DFT-r2SCAN run on Zr5CuBi3 (P63/mcm), (10-10) surface finished: work function φ = 4.01 eV
DFT-r2SCAN run on ScTa5C5 (C2/m, monoclinic) finished: calculated density = 12.64 g/cc, energy relative to the most stable decomposition products = 28 meV atom⁻¹, cohesive energy = 8.19 eV per atom, density of states at the Fermi energy = 0.27 per eV per atom
DFT-r2SCAN run on HfZrN2(10-14) surface (R-3m, rhombohedral) finished: r2SCAN E_ads(H2O, molecular) = -0.70 eV
HSE06 with spin-orbit coupling where it matters, at 300 K run on Cu3GeP7 (P2_1/m, monoclinic) finished: valence-band DOS effective mass md* from HSE06 = 0.89 m₀
DFT-r2SCAN run on Zr4ZnC2 (Cmcm, orthorhombic) finished: formation energy per atom = -0.69 eV per atom
DFT-HSE06 run on BaSn3S4 (Pm, monoclinic) finished: calculated minimum vertical gap between the valence and conduction bands = 1.27 eV
DFT-r2SCAN run on La6Sn3O2 (Cmmm) (remark: the magnetic order is undecided) finished: magnetic moment = 0.26 μB per atom
DFT-HSE06 run on SrCaB5O9Cl·H2O (P1, triclinic) finished: formation energy per atom = -2.51 eV per atom
DFT-r2SCAN run on Pt3Sb (I4/mmm), (112) surface finished: work function φ = 4.91 eV
DFT-HSE06 run on La2Ce2O7 (Fd-3m) finished: calculated bandgap energy = 4.14 eV
r²SCAN+rVV10 run on AgMnBr4 (P2_1/c, monoclinic) finished: G-modulus = 9 GPa, Young's modulus E = 24 GPa
r²SCAN+rVV10 run on BaZn2O3 (I4/mmm, tetragonal) finished: calculated density = 6.56 g/cc, energy relative to the most stable decomposition products = 35 meV atom⁻¹, cohesive energy = 4.39 eV per atom
DFT-r2SCAN run on ErFeIr (Imma), (013) surface finished: work function φ = 3.69 eV
DFT-r2SCAN run on IrCuZn (C2/m, monoclinic), neutral v_Cu, Cu-rich finished: energy of formation = 0.65 eV
r²SCAN+rVV10 run on SrAu5In (I-4m2, tetragonal) finished: formation energy per atom = -0.47 eV per atom
DFT-r2SCAN run on Nb3Al2N (P4_132, cubic) finished: magnetic moment = 0.00 μB per atom